First-principles data

1. PdMgSrBa (space group R3m, rhombohedral): r2SCAN+rVV10 exfoliation energy 36.9 meV/Å², exfoliation energy 169 meV/atom, exfoliation energy from a better stacking 37.3 meV/Å², layer states at Fermi level 0.63 per eV per atom, layer step in vacuum level 0.14 eV
2. HfO2 (space group Pca21), La on Hf's site next to Si on Hf's site: HSE06 (remark: the host may rearrange around La_Hf–Si_Hf(+2); another spin is within 0.1 eV) net spin moment (charge +2) 1 μB
3. MoWSe4 (space group P-6m2, hexagonal), V_W center, at the allowed chemical potentials that minimize its formation energy: r2SCAN+rVV10 with HSE06 band edges (remark: further charges may be stable) formation energy with Fermi level at valence band top (charge +2) 3.94 eV, formation energy with Fermi level at valence band top (charge +1) 3.37 eV, formation energy with Fermi level at valence band top (charge 0) 3.42 eV, formation energy with Fermi level at valence band top (charge -1) 4.01 eV, formation energy with Fermi level at valence band top (charge -2) 5.04 eV
4. BeCN2 (space group I-4m2, tetragonal), V_N center: r2SCAN with HSE06 band edges emission width at 300 K (hole capture at charge 0) 0.99 eV
5. Al2GaAs3 (space group Cc, monoclinic), V_Ga center, at the allowed chemical potentials that minimize its formation energy: r2SCAN with HSE06 band edges formation energy with Fermi level at valence band top (charge +1) 2.66 eV, formation energy with Fermi level at valence band top (charge -1) 3.92 eV, formation energy with Fermi level at valence band top (charge -2) 4.68 eV, formation energy with Fermi level at valence band top (charge -3) 5.97 eV
6. Al2SbAs (space group P-4m2), interstitial Sb: r2SCAN+rVV10 with HSE06 band edges unpaired electrons (charge +3) 0.00, unpaired electrons (charge +2) 1, unpaired electrons (charge +1) 0.00, unpaired electrons (charge 0) 1, unpaired electrons (charge -1) 0.00
7. (001) double perovskite lanthanum zinc titanate surface, terminated by a half-occupied layer of La2O2, with 2 O, ZnTi, 2 O and La2O2 beneath, from the bulk band edges: HSE06 electron affinity 1.32 eV
8. (001) Li2U3O15P2 surface (space group I4_1/amd, tetragonal), UO2-terminated, with 2 O beneath, from the bulk band edges: HSE06 ionization energy 7.76 eV
9. luzonite-type Ga3InP4, Mg_Ga center: r2SCAN with HSE06 band edges transition level above valence band (0/-1) 0.06 eV, transition level below conduction band (0/-1) 1.99 eV
10. gallium nitride, Ca_Ga–Ca_Ga center: r²SCAN metastable transition level above valence band (0/-1) 0.18 eV
11. (010) Fe2Y2Ba4O11 surface (space group Pmc2_1, orthorhombic), O-terminated, with 2 O beneath, from the bulk band edges: r2SCAN+U electron affinity 4.25 eV
12. Sr4Hf1.857Ti1.143O10 (space group I4/mmm, tetragonal), random alloy: HSE06 theoretical band gap with spin-orbit coupling 4.22 eV, theoretical least direct gap 4.50 eV, theoretical gap bowing 1.35 eV
13. CdHgS2 (space group Pna2_1, orthorhombic), Hg_Cd center: DD-RSH-CAM (remark: further charges may be stable) transition level above valence band (+2/0) 0.12 eV, transition level below conduction band (+2/0) 1.57 eV
14. (100) V3Rb2O8 surface (space group P4bm, tetragonal), O-terminated, with Rb beneath: r2SCAN+U outer atoms move out from slab middle (O) -0.12 Å
15. Ga27As26N (space group P1, triclinic), O_As center, Wyck. 1a, frac. coords. 0.87 0.5 0.22, most defect-favoring growth limit: r2SCAN with HSE06 band edges (remark: further charges may be stable) formation energy with Fermi level in mid gap 1.77 eV
16. potassium germyl (space group P2_1/m, monoclinic), Ga_Ge center, μ_i fixed by the host's decomposition phases: r2SCAN with HSE06 band edges (remark: further charges may be stable) formation energy with Fermi level in mid gap 0.70 eV
17. stannite CdAg2GeSe4 (space group I-42m, tetragonal), Ge_Cd center, at the allowed chemical potentials that minimize its formation energy: r2SCAN+rVV10 with HSE06 band edges formation energy with Fermi level in mid gap 0.61 eV
18. tritin octafluoride (space group P2_1/c, monoclinic), O_F center, Wyck. 4e, frac. coords [0.31, 0.04, 0.14]: DD-RSH-CAM transition level above valence band (+1/-1) 2.44 eV, transition level below conduction band (+1/-1) 3.73 eV
19. Ga7Te10 (space group R32), (01-12) surface, ending in 2 Te over 2 Ga, from the bulk band edges: r2SCAN+rVV10 electron affinity 4.14 eV
20. Cd2B2O5 (space group P-1), interstitial O: r2SCAN with HSE06 band edges zero phonon line (electron capture at charge -1) 2.40 eV, relaxation energy (electron capture at charge -1) 1.11 eV, mean phonon energy (electron capture at charge -1) 79 meV, lower bound on the Huang Rhys factor (electron capture at charge -1) 14.1, classical barrier to nonradiative capture (electron capture at charge -1) 0.38 eV, emission peak if radiative (electron capture at charge -1) 1.29 eV
21. Al4BaS7 (space group Pmn2_1, orthorhombic), S_Al center, 4b lattice site, (x, y, z) = (0.25, 0.18, 0.42), growth limit where this defect forms most easily: r2SCAN with HSE06 band edges (remark: further charges may be stable) formation energy with Fermi level in mid gap 1.41 eV
22. Hg2AsO4F (space group C2/c, monoclinic): r²SCAN nearest neighbours (As–O) 1.69 Å, nearest neighbours (Hg–O) 2.13 Å, nearest neighbours (Hg–F) 2.42 Å
23. Cu2B2SeS3 (space group C2), S vacancy, site 4c at 0.25 0.77 0.31: r2SCAN with HSE06 band edges (remark: further charges may be stable) unpaired electrons (charge +2) 0.00, unpaired electrons (charge 0) 0.00, unpaired electrons (charge -1) 1, unpaired electrons (charge -2) 0.00
24. (010) CuYBaSe3 surface (space group Cmcm, orthorhombic), Ba-terminated, with 2 Se beneath, from the bulk band edges: HSE06 electron affinity 1.14 eV